Compound, Method, E − E_start [eV]
"Si: the Si(001) surface with 2 P, 1 Si and 1 H added, structure 9af327", PBEsol, 0.11